| Crystal | System | Functional | Remark | Size of the quadrupole coupling C_Q of ¹⁷O (mean over 8 sites) [MHz] | Size of the quadrupole coupling C_Q of ¹⁷O (lowest of 8 sites) [MHz] | Size of the quadrupole coupling C_Q of ¹⁷O (highest of 8 sites) [MHz] | Scatter (1σ) of the size of the quadrupole coupling C_Q of ¹⁷O (over 8 sites) [MHz] |
|---|---|---|---|---|---|---|---|
| a-InGaZnO$_4$ at a low density of 5.53 g/cm³ | hydroxyl's O at an O vacancy holding two H (charge +2) | r²SCAN | such values missed their lab check; a learned potential made the glass; some sites include a lasting rearrangement of the glass | 5.83 | 4.03 | 7.25 | 1.02 |